Simulation summary

One impact of a neutral 25 eV F atom on MoS₂ monolayer (at normal incidence, lateral offsets 1.44 Å and 1.89 Å from two S atoms at the top, surface at 0 K) was studied in r2SCAN molecular dynamics (remark: one trajectory, not a mean), where its shortest distance reached between the projectile and any molybdenum atom equals 1.71 Å, its shortest distance reached between the projectile and any sulfur atom equals 1.41 Å, its maximum S recoil energy in the slab equals 1.78 eV and its maximum Mo recoil energy in the slab equals 0.88 eV.